The neutral O interstitial in trigonal C3 Ge3 Si2 (P3m1) (32-atom cell, chemical potentials of the pure elements) was studied in PBE+D3(BJ) (remark: doubtful: it includes the strain energy of another functional's geometry), where its energy of formation equals -1.31 eV.